r2SCAN gives Si: silicon with 3 O and 1 H added, in charge state +1, structure 23d2fc an E − E_start of -0.84 eV.